First-principles data

Formula; System; Functional; Remark; Mean electronic dielectric constant
tetragonal (P42/nmc) Hf0.5Zr0.5O2 with Al on 6.25% of the cation sites and Ta on 6.25% of the cation sites; stress-free, one quasi-random Hf14Zr14Al2Ta2O64 cell; r2SCAN; "not checked against measurements; the tetragonal cell is distorted, and is tetragonal only on average"; 4.75
t-ZrO2 (P42/nmc) with 6.25% N on the anion sites and 3.12% compensating O vacancies (per O site); no external stress, supercell composition Zr32O58N4; HSE06; not checked against measurements; 4.93
Sb-doped m-ZrO2 (P21/c), 12.5 cat% Sb, with 3.12% compensating O vacancies; fully relaxed, single Zr28Sb4O62 SQS; PBEsol; not checked against measurements; 5.57
Hf0.5Zr0.5O2, tetragonal, S.G. P42/nmc, cation sites 6.25% La and 6.25% Ta; polar-phase (001) in-plane lattice, ε∥ = 0%, this phase in its lowest-energy epitaxial orientation, single quasirandom Hf14Zr14La2Ta2O64 supercell; PBEsol; "not checked against measurements; the tetragonal cell is distorted, and is tetragonal only on average"; 5.35
polar orthorhombic (Pca21) Hf0.5Zr0.5O2 with La on 3.12% of the cation sites, Sc on 3.12% of the cation sites and compensating vacancies on 1.56% of the O sites; stress-free, one quasi-random Hf15Zr15LaScO63 cell; r²SCAN+rVV10; not checked against measurements; 4.87
Lu/Ta co-substituted Hf0.5Zr0.5O2 (monoclinic, P21/c) with cation fractions of 6.25% and 6.25%, respectively; fully relaxed, single Hf14Zr14Lu2Ta2O64 SQS; LDA; not checked against measurements; 5.17
tetragonal (P42/nmc) phase of Hf0.5Zr0.5O2 doped with Nd on 18.8% of cation sites, with 4.69% of the O sites vacant for charge compensation; fully relaxed, single Hf13Zr13Nd6O61 SQS; r2SCAN; "not checked against measurements; the tetragonal cell is distorted, and is tetragonal only on average; the cell is held, and may deform if free; nearer to cubic than to tetragonal"; 4.75
Sn-substituted Hf0.5Zr0.5O2 (monoclinic, P21/c) with a Sn cation fraction of 12.5%; fully relaxed, single Hf14Zr14Sn4O64 SQS; r²SCAN+rVV10; not checked against measurements; 4.70
Mg-doped m-HfO2 (P21/c), 3.12 cat% Mg, with 1.56% compensating O vacancies; fully relaxed, single Hf31MgO63 SQS; r2SCAN; not checked against measurements; 4.48
monoclinic (P21/c) Hf0.5Zr0.5O2 where Gd and Ti occupy 12.5% and 6.25% of the cation sites and compensating vacancies occupy 3.12% of the O sites; fully relaxed, single Hf13Zr13Gd4Ti2O62 SQS; HSE06; not checked against measurements; 4.32
tetragonal (P42/nmc) phase of ZrO2 doped with La on 12.5% of cation sites, with 3.12% of the O sites vacant for charge compensation; polar-phase (111) in-plane lattice, ε∥ = +2%, this phase in its lowest-energy epitaxial orientation, single quasirandom Zr28La4O62 supercell; r2SCAN; "not checked against measurements; the tetragonal cell is distorted, and is tetragonal only on average"; 4.88
tetragonal (P42/nmc) phase of Hf0.5Zr0.5O2 doped with Sr on 3.12% of cation sites, with 1.56% of the O sites vacant for charge compensation; polar-phase (111) in-plane lattice, ε∥ = 0%, this phase in its lowest-energy epitaxial orientation, single quasirandom Zr16Hf15SrO63 supercell; LDA; not checked against measurements; 5.34
Si/Ce co-substituted ZrO2 (monoclinic, P21/c) with cation fractions of 6.25% and 6.25%, respectively; fully relaxed, single Zr28Si2Ce2O64 SQS; LDA; "not checked against measurements; the monoclinic phase is strongly distorted"; 5.29
Sc/Nb co-substituted HfO2 (monoclinic, P21/c) with cation fractions of 6.25% and 6.25%, respectively; fully relaxed, single Hf28Sc2Nb2O64 SQS; HSE06; not checked against measurements; 4.35
polar o-HfO2 with 3.12% of the cations replaced by Sn; fully relaxed, single Hf31SnO64 SQS; r2SCAN; not checked against measurements; 4.71
tetragonal polymorph of Hf0.5Zr0.5O2 (P42/nmc) with titanium replacing 12.5% of the host cations; polar-phase (001) in-plane lattice, ε∥ = +2%, this phase in its lowest-energy epitaxial orientation, single quasirandom Hf14Zr14Ti4O64 supercell; LDA; "not checked against measurements; the tetragonal cell is distorted, and is tetragonal only on average"; 5.45
Ga/Nb co-substituted ZrO2 (monoclinic, P21/c) with cation fractions of 6.25% and 6.25%, respectively; fully relaxed, single Zr28Ga2Nb2O64 SQS; r2SCAN; not checked against measurements; 4.91
tetragonal (P42/nmc) phase of ZrO2 doped with Lu on 12.5% of cation sites, with 3.12% of the O sites vacant for charge compensation; fully relaxed, single Zr28Lu4O62 SQS; r²SCAN+rVV10; not checked against measurements; 4.97
tetragonal (P42/nmc) ZrO2 co-doped with Y on 6.25% and Ga on 6.25% of the cation sites, with compensating vacancies on 3.12% of the O sites; fully relaxed, single Zr28Y2Ga2O62 SQS; HSE06; not checked against measurements; 4.60
polar Pca2₁ phase of ZrO2 with 12.5 cat.% Gd and 12.5 cat.% Nb; fully relaxed, single Zr24Gd4Nb4O64 SQS; PBEsol; not checked against measurements; 5.62
tetragonal (P42/nmc) ZrO2 with Y on 12.5% of the cation sites and compensating vacancies on 3.12% of the O sites, with the dopants filling adjacent cation planes in turn, normal to the polar phase's a axis; stress-free, Zr28Y4O62 cell; PBEsol; the tetragonal cell is distorted, and is tetragonal only on average; 5.37
charge-compensated Gd/Si co-doped polar orthorhombic ZrO2 (Pca2_1) with Gd on 6.25% and Si on 3.12% of cation sites and vacancies on 1.56% of O sites; fully relaxed, single Zr29Gd2SiO63 SQS; r²SCAN+rVV10; not checked against measurements; 4.92
tetragonal (P42/nmc) phase of HfO2 doped with Gd on 6.25% of cation sites, with 1.56% of the O sites vacant for charge compensation; polar-phase (111) in-plane lattice, ε∥ = -2%, this phase in its lowest-energy epitaxial orientation, single quasirandom Hf30Gd2O63 supercell; r²SCAN+rVV10; "not checked against measurements; the tetragonal cell is distorted, and is tetragonal only on average"; 4.64
polar orthorhombic (Pca21) ZrO2 with Al on 18.8% of the cation sites and compensating vacancies on 4.69% of the O sites; stress-free, one quasi-random Zr26Al6O61 cell; PBEsol; "not checked against measurements; the polar phase is strongly distorted"; 5.10
tetragonal (P42/nmc) phase of HfO2 doped with Y on 6.25% of cation sites, with 1.56% of the O sites vacant for charge compensation; polar-phase (111) in-plane lattice, ε∥ = +3%, this phase in its lowest-energy epitaxial orientation, single quasirandom Hf30Y2O63 supercell; LDA; "not checked against measurements; the tetragonal cell is distorted, and is tetragonal only on average"; 5.05
monoclinic (P21/c) Hf0.5Zr0.5O2 with Yb on 18.8% of the cation sites and compensating vacancies on 4.69% of the O sites; stress-free, one quasi-random Hf13Zr13Yb6O61 cell; r²SCAN+rVV10; "not checked against measurements; the monoclinic phase is strongly distorted"; 4.50
tetragonal (P42/nmc) ZrO2 with Ge on 3.12% of the cation sites; stress-free, one quasi-random Zr31GeO64 cell; r²SCAN+rVV10; not checked against measurements; 5.08
tetragonal (P42/nmc) HfO2 with Ti on 6.25% of the cation sites; stress-free, one quasi-random Hf30Ti2O64 cell; PBEsol; "not checked against measurements; the tetragonal cell is distorted, and is tetragonal only on average; the cell is held, and may deform if free"; 5.24
ZrO2, tetragonal, S.G. P42/nmc, cation sites 6.25% Lu and 6.25% Nb; fully relaxed, single Zr28Lu2Nb2O64 SQS; r²SCAN+rVV10; not checked against measurements; 5.12
tetragonal (P42/nmc) phase of HfO2 doped with Er on 6.25% of cation sites, with 1.56% of the O sites vacant for charge compensation; polar-phase (001) in-plane lattice, ε∥ = -2%, this phase in its lowest-energy epitaxial orientation, single quasirandom Hf30Er2O63 supercell; LDA; not checked against measurements; 5.18
Dy-doped m-HfO2 (P21/c), 18.8 cat% Dy, with 4.69% compensating O vacancies; fully relaxed, single Hf26Dy6O61 SQS; PBEsol; not checked against measurements; 4.76
tetragonal (P42/nmc) Hf0.5Zr0.5O2 with Ti on 12.5% of the cation sites; stress-free, one quasi-random Hf14Zr14Ti4O64 cell; LDA; "not checked against measurements; the tetragonal cell is distorted, and is tetragonal only on average"; 5.56